Simulation summary

* titanium vanadium boride (Ti2VB6) in #191: PBE shear modulus G 248.8 GPa, Young's modulus 567 GPa
* lithium gold germanide (Li5Au2Ge2) in #164: r2SCAN computed bandgap energy 0.00 eV